DFT results

C diffusion along the Σ11 (113)[1-10] symmetric tilt grain boundary in bcc Mo / RPBE (remark: the same calculation in r2SCAN missed its lab check) / ΔE_seg (reference: most stable solute site in bulk Mo, negative = segregation favored): -2.78 eV